First-principles data

OH-terminated α-cristobalite SiO2(101) bearing 4.9 single Si–OH groups per square nanometer, surface O atom (bonded to Si, and to In of the adsorbate; accepting an H bond from O; 0.3 Å below the adsorbate-free surface's top heavy atom) beside the adsorbed product of the step O-InMe2* + O3 → O-InMe(CH2-OOOH)* (earlier: InMe3 binds at O-H and loses Me as CH4), θ = 0.61 nm⁻²
functional: r2SCAN+rVV10
remark: the product may have lower forms
length of the O–Si bond: 1.59 Å
distance from surface O to the bonded In atom of the adsorbate: 2.11 Å
H-bond distance as acceptor, measured to the H on the donor O: 1.55 Å